Simulation summary

Formula, Space group, Method, Remark, Result, expt.
rhombohedral Y2PrSr2As4Br, "R-3m, #166", HSE06 hybrid DFT, 4f levels left out, calculated least direct gap 1.19 eV, -
ruarsite (RuAsS), "P2_1/c, #14", HSE06 hybrid DFT, -, calculated least direct gap 1.96 eV; calculated band gap with spin-orbit coupling 1.54 eV, "optical gap 1.2 eV (arsenopyrite type, 298 K, approximate, diffuse reflectance)"
HfSnO4, P21/c, HSE06 hybrid DFT, -, calculated least direct gap 4.40 eV; calculated band gap with spin-orbit coupling 4.39 eV, -
orthorhombic Cs4OCl2, "Cmmm, #65", r²SCAN+rVV10, -, calculated least direct gap 1.53 eV, -
cubic Zr3Tl4Te8, "P4_132, #213", HSE06 hybrid DFT, -, calculated least direct gap 1.28 eV; calculated band gap with spin-orbit coupling 1.10 eV, -
trigonal Sc2Zn4AgNaO8, "P-3m1, #164", HSE06 hybrid DFT, -, calculated least direct gap 2.81 eV, -
melilite-type BeCa2Si2O7, -, HSE06 hybrid DFT, -, calculated least direct gap 7.16 eV, -
trigonal WTeSe, "P-3m1, #164", HSE06 hybrid DFT, -, calculated least direct gap 1.70 eV, -